First-principles data

Crystal; Symmetry; Theory; Remark; Average high-frequency dielectric constant; Orientationally averaged refractive index in the long-wavelength limit
Ga₃BP₄; R3m; DFT-r2SCAN; doubtful; 9.578; 3.095
NaCd2InSe2S2; Fmm2; r²SCAN+D4; -; 5.238; 2.289